Calculated properties

Within r²SCAN+U, Li4Fe3GaO8 (R-3m) is found to have a m_e* (∥ ab) of 2.1 m_e.

Cu(NH3)2Br (C2/c) was studied in r²SCAN+rVV10, where its m_e* (6° from a*) equals 0.59 m_e and its effective mass of electrons in the plane perpendicular to that direction equals 0.48 m_e.

Within r²SCAN+U+rVV10, MnFe2I8 (C2/m) is found to have a m_e* along b of 2.3 m_e, an electron effective mass along c of 7.2 m_e and a m_e* (⊥ bc) of 13 m_e.

Within DFT (r2SCAN), ordered Ba0.75Sr0.25Si2O2N2 (P1) is found to have a m_e* along b of 0.62 m_e and an effective electron mass in the a direction of 1.0 m_e.

Within r²SCAN+U+rVV10, Na2VCl5 (C2/m) is found to have an effective mass of electrons at an angle of 9° to the normal of the ab plane of 42 m_e.

Within DFT (r2SCAN), Y4TiSi2O9F6 (Cmcm) is found to have an electron effective mass along c of 1.4 m_e.

RhNbO4 (I41md) was studied in DFT (r2SCAN), where its m_e* (∥ ab) equals 4.1 m_e and its electron effective mass along c equals 1.6 m_e.

Within r²SCAN+rVV10, K4AuHCl2 (P2/m) is found to have a m_e* along b of 0.27 m_e, an electron effective mass along [10−1] of 1.0 m_e and an electron effective mass along [101] of 1.6 m_e.

CsCeAgSe3 (P21/m) was studied in r²SCAN+rVV10, where its m_e* along b equals 34 m_e.

Within DFT (r2SCAN), Ca2PtSnO6 (P21/c) is found to have a m_e* along b of 1.2 m_e, a m_e* (19° from a*) of 1.6 m_e and an effective mass of electrons at an angle of 19° to the crystallographic c axis of 1.7 m_e.

Within r²SCAN+rVV10, BaAlCl5 (C2/c) is found to have a m_e* along b of 0.47 m_e, an effective mass of electrons at an angle of 15° to the crystallographic c axis of 0.52 m_e and a m_e* (15° from a*) of 0.58 m_e.

Within r²SCAN+rVV10, C14H11Br2Cu2N5 (P-1) is found to have an effective mass of electrons at an angle of 11° to the crystallographic b axis of 3.0 m_e and a m_e* (11° from a*) of 5.1 m_e.

Within r²SCAN+rVV10, Se (P3221) is found to have a m_e* (∥ ab) of 0.74 m_e and an electron effective mass along c of 0.28 m_e.

gold(II) sulfate (Pbca) was studied in r²SCAN+rVV10, where its electron effective mass along c equals 16 m_e, its effective electron mass in the a direction equals 16 m_e and its m_e* along b equals 41 m_e.

Within r²SCAN+rVV10, K2PbCdCl6 (P4mm) is found to have a m_e* (∥ ab) of 0.32 m_e and an electron effective mass along c of 1.6 m_e.

Within DFT (r2SCAN), CsSr2PaO5 (Immm) is found to have a m_e* along b of 7.6 m_e, an effective electron mass in the a direction of 14 m_e and an electron effective mass along c of 25 m_e.

Within r²SCAN+rVV10, NaNbTe2 (P63/mmc) is found to have a m_e* (∥ ab) of 0.72 m_e and an electron effective mass along c of 0.40 m_e.

Within r²SCAN+rVV10, BiSbTeSe2 (R3m) is found to have a m_e* (∥ ab) of 0.21 m_e and an electron effective mass along c of 0.40 m_e.

Ba3SiAs4 (Pnma) was studied in r²SCAN+rVV10, where its m_e* along b equals 1.3 m_e, its electron effective mass along c equals 1.4 m_e and its effective electron mass in the a direction equals 1.6 m_e.

Rb2NaAmCl6 (C2/m) was studied in r²SCAN+rVV10, where its effective mass of electrons at an angle of 18° to the normal of the ab plane equals 14 m_e and its m_e* along b equals 28 m_e.

Rb2LiCdBr5 (Cmc21) was studied in r²SCAN+rVV10, where its effective electron mass in the a direction equals 0.37 m_e, its m_e* along b equals 0.46 m_e and its electron effective mass along c equals 0.54 m_e.

Within DFT (r2SCAN), Na3Sc3ZrS8 (R-3m) is found to have a m_e* (∥ ab) of 0.76 m_e and an electron effective mass along c of 1.6 m_e.

Within r²SCAN+U, Fe2Mo3O8 (Cmc21) is found to have a m_e* along b of 7.5 m_e, an effective electron mass in the a direction of 13 m_e and an electron effective mass along c of 21 m_e.

Within r²SCAN+rVV10, C12H11Br2NO4 (P-1) is found to have an effective mass of electrons at an angle of 9° to the crystallographic c axis of 3.6 m_e and a m_e* (11° from a*) of 14 m_e.

Li2Ag2MgCl6 (C2/m) was studied in DFT (r2SCAN), where its effective mass of electrons at an angle of 9° to the normal of the ab plane equals 0.37 m_e, its m_e* along b equals 0.46 m_e and its m_e* (9° from [100]) equals 0.51 m_e.

Within DFT (r2SCAN), Zn(BH4)2 (I4122) is found to have a m_e* (∥ ab) of 1.0 m_e and an electron effective mass along c of 0.37 m_e.

Within DFT (r2SCAN), LiYb(CN2)2 (Pbcn) is found to have an effective electron mass in the a direction of 3.5 m_e, a m_e* along b of 13 m_e and an electron effective mass along c of 35 m_e.

Within r²SCAN+rVV10, SrHgAl2Br8 (R-3) is found to have a m_e* (∥ ab) of 0.47 m_e and an electron effective mass along c of 1.2 m_e.

Within r²SCAN+rVV10, ordered K0.5Li0.5PuCl4 (P2/m) is found to have a m_e* along b of 37 m_e.

Within DFT (r2SCAN), SrAg2S2 (I41/amd) is found to have a m_e* (∥ ab) of 0.44 m_e and an electron effective mass along c of 0.30 m_e.

Within DFT (r2SCAN), Ra3OsO7 (P4/mbm) is found to have a m_e* (∥ ab) of 1.5 m_e and an electron effective mass along c of 2.9 m_e.

Within DFT (r2SCAN), CuZnF5 (C2/c) is found to have an effective mass of electrons at an angle of 3° to the crystallographic c axis of 1.7 m_e, a m_e* (3° from a*) of 7.9 m_e and a m_e* along b of 12 m_e.